DFT results

Task: estimate the r²SCAN result for the recoil ejection of MgCl from the surface of MgO(100) with each replaced O exchanged for 2 Cl, 0.7 per nm², starting from the bare surface (outward normal recoil on the MgCl moiety as a whole, bridging ligands shared with neighbours included, surface coordination 4 Mg-O/3 Cl-Mg, Mg 2.45 Å down from the highest atom, 1.41 nm² surface cell, 0 K).
Answer: average Mg-O bond length to the surface before the kick 2.06 Å, average Cl-Mg bond length to the surface before the kick 2.55 Å, initial Mg-Cl bond length within the group 2.55 Å, group Bader charge q_Bader before recoil 0.78 e, QTAIM charge of the kicked Mg atom prior to the kick 1.67 e and average Bader charge on the bonded Mg neighbours prior to recoil 1.67 e